Formula, Symmetry, System, Functional, Result
double perovskite barium indium tantalate, -, Co incorporated on the Ta sublattice, r2SCAN with HSE06 band edges, (3−/4−) defect level below the bottom of the conduction band 0.22 eV
monoclinic TlHg5Cl11, C2/m, electrons, r2SCAN + spin-orbit coupling, Seebeck coefficient α for a doping density of 1e+21/cm³ at 600 K -40 uV/K
Sr2Ag2Au4Al, I4/mmm, -, DFT-r2SCAN, electric field gradient Vzz at Au -17.0 ×10²¹ V/m²; asymmetry parameter of the electric field gradient at Au 0.04; absolute value of the nuclear quadrupole coupling constant of gold 225 MHz; frequency of the uppermost Au NQR line 112 MHz
rhombohedral La2N, R-3m, -, r2SCAN+rVV10, La 5d electron count per atom (filled states) 1.8; centroid of the occupied La 5d PDOS (EF = 0) -1.85 eV; La 4f electron count per atom (filled states) 0.2; centroid of the occupied La 4f PDOS (EF = 0) -2.05 eV; N 2p electron count per atom (filled states) 3.8; centroid of the occupied N 2p PDOS (EF = 0) -3.32 eV
trigonal IrAsBr2, P3m1, 193Ir Mössbauer spectrum, r2SCAN+rVV10, Mössbauer quadrupole splitting of iridium -0.06 mm/s; electric field gradient Vzz at Ir -0.40 ×10²¹ V/m²; asymmetry parameter of the electric field gradient at Ir 0.00
Ba2RhTiO6, Fm-3m, -, DFT-r2SCAN, Curie point 218 K; spin wave stiffness D 571 meV Å²; exchange stiffness constant Aex 1.8 pJ/m
HfSiSe, P4/nmm, -, HSE06 + spin-orbit coupling, Seebeck coefficient α at 600 K without doping -4 uV/K; Seebeck coefficient α at 900 K without doping -2 uV/K
Mg2Al2Te2S3, P-3m1, -, r2SCAN+rVV10 and r2SCAN, Fröhlich α (holes) 1.33; h⁺ polaron binding energy 52 meV; h⁺ polaron eff. mass 0.99 mₑ